Computed values

PBE0 gives PbSnSSe in Cm, #8 (remark: doubtful: the step to a band edge, which was taken from another method's bands, may not hold here) a calculated band gap E$_{g}$ of 0.4 eV.
DFT-LDA gives WMoSi$_{4}$ in Cmmm, #65 a DOS near E$_{F}$ (about ±0.2 eV) of 0.082 states/eV per atom.
As measured, bulk BAs (F-43m) has a smallest direct gap of 4.12 eV (298 K, ellipsometry). LDA (VWN) predicts that a two-dimensional (2D) nanosheet of boron arsenide in P6$_{3}$/mmc, #194 (number of layers: 1) has a calculated lowest direct bandgap of 0.755 eV.
PBE+D3(BJ) predicts that the (001) facet of cuprostibite (dicopper antimonide) (6.1-Å-thick slab) has a WF of 4.7 eV.